Simulation summary

gaseous WCl5(OtBu)⁺ (doublet, cation of: (tert-butoxo)pentachlorotungsten) was studied in ωB97X-D3(BJ) (remark: the ion is at best metastable), where its shortest W-Cl distance (center to ligand) equals 2.209 Å, its longest W-Cl distance (center to ligand) equals 2.461 Å, its W-O distance equals 1.741 Å, its smallest Cl-W-Cl angle equals 63 degrees, its largest Cl-W-Cl angle equals 168 degrees and its smallest Cl-W-O angle equals 94 degrees.